Calculations on Cs2 F6 Rb1 Sb1 [I4/m] with DFT (PBEsol) yield an effective mass of electrons of 0.95 m_0.

Calculations on Ge1 Se4 Sr4 Te1 [I4/m] with N12 (remark: doubtful) yield an effective mass of electrons of 0.16 m_0.

With DFT (PBEsol), we obtain for Mg2Zn3STe4 [R3m] an effective mass of electrons of 0.16 m_0.

With r²SCAN+rVV10, we obtain for C₉H₆CrO₃ [P2₁/m] (under 1 GPa) an effective mass of electrons of 2.30 m_0.

Calculations on Al3 As5 Ga4 Sb2 [Imm2] with TASK yield an effective mass of electrons of 0.13 m_0.

With DFT (PBEsol), we obtain for antifluorite Mg₂C (-1.5% (001) biaxial strain) an effective mass of electrons of 0.26 m_0.

Calculations on C8H8BrNO2 [P21] with HSE06+D3(BJ) yield an effective mass of electrons of 3.90 m_0.

Calculations on Br2 Cu2 I2 Zn1 [P1] with GFN1-xTB (tight binding) yield an effective mass of electrons of 0.42 m_0.

Calculations on As1 Ga4 In1 P1 Sb3 [P1] with r2SCAN meta-GGA (remark: doubtful: the gap is so narrow that the bands may be inverted) yield an effective mass of electrons of 0.03 m_0.

Calculations on Bi2 Cs2 Ni1 [Cmcm] with r2SCAN meta-GGA yield an effective mass of electrons of 0.32 m_0.

Calculations on orthorhombic Sr₂Ge [Pnma] (fixed Sr₂Si cell) with r2SCAN meta-GGA yield an effective mass of electrons of 0.25 m_0.

With DFT (PBEsol), we obtain for Cs1 Cu1 F6 [R-3] (+1.5% (10-10) biaxial strain) (remark: doubtful) an effective mass of electrons of 2.77 m_0.

Calculations on B-Ta₂O₅ [C2/c] (-1.5% axial strain in the [100] direction) with HSE06 hybrid DFT yield an effective mass of electrons of 1.54 m_0.

With DFT (PBEsol), we obtain for Al8 As4 Bi1 P2 Sb1 [I-42m] (fixed Ga₈P₂As₄BiSb cell) an effective mass of electrons of 0.30 m_0.

With DFT (PBEsol), we obtain for zinc-blende Si₀.₅Ge₀.₅ [F-43m] an effective mass of electrons of 0.27 m_0.

With LDA+U, we obtain for Ga1 Mg2 O6 V1 [R3] an effective mass of electrons of 1.27 m_0.